Calculated properties

compound, case, theory, effective coordination number of Hf, mean bond length of Hf [Å], effective coordination number of O, mean bond length of O [Å]
HfO2 in space group Pca2₁ (No. 29), "(011) growth plane, -2% biaxial strain", r2SCAN+rVV10, 6.8, 2.119, 3.4, 2.117